DFT results

Cs₂BaGeCl₆ (No. 14) was studied in r2SCAN+rVV10, where its G equals 7.5 GPa and its modulus of elasticity in tension equals 20.5 GPa.

Within r²SCAN, Ti₂MoSi (No. 40) is found to have a G of 77 GPa and a modulus of elasticity in tension of 202 GPa.

ordered Mg₀.₇Zn₀.₃F₂ (No. 31) was studied in r²SCAN, where its G equals 49 GPa and its modulus of elasticity in tension equals 127 GPa.

HgZnSnS₄ (No. 82) was studied in r2SCAN+rVV10, where its G equals 18 GPa and its modulus of elasticity in tension equals 47 GPa.

Within r²SCAN, Cu₂WO₄ (No. 2) is found to have a G of 25 GPa and a modulus of elasticity in tension of 66 GPa.

Within r2SCAN+rVV10, cubic Li3Bi (Fm-3m) is found to have a G of 25 GPa and a modulus of elasticity in tension of 58 GPa.

Within GGA-PBEsol, CaInSn (No. 194) is found to have a G of 22 GPa and a modulus of elasticity in tension of 57 GPa.

Within r²SCAN, YAgGeTe3 (R3m) is found to have a G of 17 GPa and a modulus of elasticity in tension of 45 GPa.

Within r2SCAN+rVV10, KTaSeS (P63mc) is found to have a G of 50 GPa and a modulus of elasticity in tension of 124 GPa.

Within r²SCAN, V₃BN (No. 63) is found to have a G of 183 GPa and a modulus of elasticity in tension of 452 GPa.

Within r²SCAN, NiBe₃ (No. 71) is found to have a G of 104 GPa and a modulus of elasticity in tension of 257 GPa.

Cu₇TlS (No. 129) was studied in r2SCAN+rVV10, where its G equals 31 GPa and its modulus of elasticity in tension equals 81 GPa.